[r2SCAN meta-GGA] K2BaIrO4 [I-4m2, no. 119], (001) biaxial strain, ε = -1%: net spin moment = 0.0 μ_B/atom
[HSE12] LiZrCoPb [P42/mmc]: net spin moment = 0.3 μ_B/atom
[DFT (PBEsol)] Ti3Co2Cu2 [I4/mmm, no. 139], P = 12 GPa (remark: doubtful): net spin moment = 0.0 μ_B/atom
[r2SCAN meta-GGA] Cu2GaFeO4 [P-6m2], +1.5% shear strain between [1-100] and [0001]: net spin moment = 0.6 μ_B/atom
[r2SCAN+SOC] Sr2CoO3H [Immm, no. 71] (remark: doubtful): net spin moment = 0.3 μ_B/atom
[DFT (PBEsol)] Gd2Au2In [P4/mbm, no. 127]: net spin moment = 2.9 μ_B/atom
[r2SCAN meta-GGA] Fe3B [I-42m, no. 121], (001) biaxial strain, ε = -1.5%: net spin moment = 1.7 μ_B/atom
[DFT-LDA] CuPtF6 [P-31c, no. 163]: net spin moment = 0.1 μ_B/atom